crystal; symmetry; theory; result
C10H15N3OS; P-1; r2SCAN+rVV10; "V_zz(O) -13.6 ×10²¹ V/m²; O-site field-gradient asymmetry parameter 0.57; unsigned quadrupole coupling constant (QCC) of O 8.42 MHz; highest ν_NQR(O) 2.39 MHz; V_zz(S) -22.1 ×10²¹ V/m²; S-site field-gradient asymmetry parameter 0.77"
rubidium metaphosphate; P21/c; r²SCAN; "V_zz(Rb) 2.38 ×10²¹ V/m²; Rb-site field-gradient asymmetry parameter 0.35; unsigned quadrupole coupling constant (QCC) of Rb 7.68 MHz; highest ν_NQR(Rb) 3.92 MHz; V_zz(P) -8.13 ×10²¹ V/m²; P-site field-gradient asymmetry parameter 0.59"
Mg2Ag5In3; C2/m; r²SCAN; "V_zz(Mg) -0.63 ×10²¹ V/m²; Mg-site field-gradient asymmetry parameter 0.42; unsigned quadrupole coupling constant (QCC) of Mg 3.03 MHz; highest ν_NQR(Mg) 0.879 MHz"
LiRhSnO4; Imma; r²SCAN; "V_zz(Sn) -8.63 ×10²¹ V/m²; Sn-site field-gradient asymmetry parameter 0.58"
LaAsO3; R3m; r²SCAN; "V_zz(La) 16.7 ×10²¹ V/m²; La-site field-gradient asymmetry parameter 0.00; unsigned quadrupole coupling constant (QCC) of La 83.4 MHz; highest ν_NQR(La) 17.9 MHz; V_zz(As) -27.5 ×10²¹ V/m²; As-site field-gradient asymmetry parameter 0.00"
K3AlBi2; Ibam; r2SCAN+rVV10; "V_zz(Al) -0.22 ×10²¹ V/m²; Al-site field-gradient asymmetry parameter 0.57; unsigned quadrupole coupling constant (QCC) of Al 0.775 MHz; highest ν_NQR(Al) 0.220 MHz; V_zz(Bi) -40.3 ×10²¹ V/m²; Bi-site field-gradient asymmetry parameter 0.23"
Y8SiBi5; I-4; r2SCAN+rVV10; "V_zz(Si) 2.24 ×10²¹ V/m²; Si-site field-gradient asymmetry parameter 0.00"
Pd4Cu2Zn3; P-3m1; r²SCAN; "V_zz(Cu) 1.58 ×10²¹ V/m²; Cu-site field-gradient asymmetry parameter 0.00; unsigned quadrupole coupling constant (QCC) of Cu 8.40 MHz; highest ν_NQR(Cu) 4.20 MHz"
KTlCdCl4; P21/m; r2SCAN+rVV10; "V_zz(Cd) 4.12 ×10²¹ V/m²; Cd-site field-gradient asymmetry parameter 0.63"
Y3Pd2Au3; P-62m; r²SCAN; "V_zz(Y) 3.97 ×10²¹ V/m²; Y-site field-gradient asymmetry parameter 0.46; V_zz(Pd) 13.5 ×10²¹ V/m²; Pd-site field-gradient asymmetry parameter 0.00; unsigned quadrupole coupling constant (QCC) of Pd 215 MHz; highest ν_NQR(Pd) 64.5 MHz"
SrAl2Si2; P-3m1; r²SCAN; "V_zz(Sr) -1.20 ×10²¹ V/m²; Sr-site field-gradient asymmetry parameter 0.00; unsigned quadrupole coupling constant (QCC) of Sr 8.86 MHz; highest ν_NQR(Sr) 1.48 MHz; V_zz(Al) 0.29 ×10²¹ V/m²; Al-site field-gradient asymmetry parameter 0.00"
Nb4V3Rh; P4/mmm; r²SCAN; "V_zz(Nb) 1.59 ×10²¹ V/m²; Nb-site field-gradient asymmetry parameter 0.45; unsigned quadrupole coupling constant (QCC) of Nb 12.3 MHz; highest ν_NQR(Nb) 2.01 MHz; V_zz(Rh) 1.82 ×10²¹ V/m²; Rh-site field-gradient asymmetry parameter 0.00"